DFT results

formula & symmetry & method & result \\
\hline
Mn$_{4}$N$_{3}$ & P4/nmm & r²SCAN & largest local moment 3.41 Bohr magnetons; μ$_{0M}$ 0.00 T; magnitude of the spin polarisation P at the Fermi energy 0.00 %; energy of the lowest non-ferromagnetic order relative to the ferromagnetic state -218 meV per magnetic atom \\
Bi$_{3}$WO$_{7}$ & P1 & r²SCAN+U & G-modulus 50 GPa; Young's modulus E 128 GPa \\